Computed values

With HSE06, we obtain for P_{Se} (site 3 of 5) in Ti₃Se₅ [P1̄] (substituted fraction x = 1/20) a substitution energy of 0.8 eV.
With r2SCAN, we obtain for Sr₃CaS₄ [P4/mmm] a lattice constant a of 4.222 Å and a lattice constant c of 11.91 Å.
Calculations on I_{S} (site 1 of 7) in Hf₃ZrS₇Se [P3m1] (substituted fraction x = 1/28) with DD-RSH-CAM yield a computed widest gap near the Fermi level of 0.779 eV and a computed gap between filled and empty levels of 0.000 eV.
Calculations on neutral Vac_{Sn} (site 1 of 4) in a sheet of MgSn₄ZnO₆ (36-atom simulation cell) with r2SCAN yield a net spin moment of the cell of 2 μB and a largest spin moment on one atom of 0.109 μB.
Calculations on neutral Vac_{F} in SrZn₂F₆ [P3̄1m] (27-atom simulation cell) with HSE06 yield a computed widest gap near the Fermi level of 4.065 eV, a computed gap between filled and empty levels of 1.363 eV, a net spin moment of the cell of 1 μB and a largest spin moment on one atom of 0.081 μB.
Calculations on InGaCrAlO6 [R3] with PBEsol yield a mean electron effective mass of 0.36 electron masses.
Calculations on Mn_{Cu} in Rh₂CuAl [Fm3̄m] (substituted fraction x = 1/8) with PBEsol yield a substitution energy of -0.7 eV.
With PBEsol, we obtain for the (110) surface of Y3RhNi [P21/m] (13.7 Å film) a density of states within about 0.2 eV of the Fermi level of 0.862 states/eV per atom.
Calculations on the (0 0 1) face of SrH₄N₂ [I4₁/amd] (5.5 Å thick) with HSE06 yield a surface energy of 0.4 J/m².
Calculations on Hf_{Ti} in TiBiAl₂O₆ [R3] (substituted fraction x = 1/4) with r2SCAN (remark: doubtful) yield a density of states within about 0.4 eV of the Fermi level of 0.141 states/eV per atom.
Calculations on the (101̄0) face of Ti₂Cu₃Si [P6₃/mmc] (4.2 Å thick) with r2SCAN yield a net magnetic moment of 0.6 μB per atom.
Calculations on Hf_{Zn} in stannite Cu₂ZnGeTe₄ (substituted fraction x = 1/4) with MACE-MPA-0 (machine-learned potential) yield a substitution energy of 0.3 eV.